Simulation summary

r²SCAN+rVV10 run on NdBr3 in No. 63, 300 K finished: median v_g of heat-carrying phonons along the direction of lowest κ = 1.1 km/s, median lifetime of phonons carrying heat along the worst-conducting direction = 27 ps
r2SCAN meta-GGA run on AgMgRhF6 in No. 163, 300 K finished: median heat-carrier speed in the most thermally conductive direction = 1.4 km/s, median heat-carrier lifetime in the most thermally conductive direction = 5.1 ps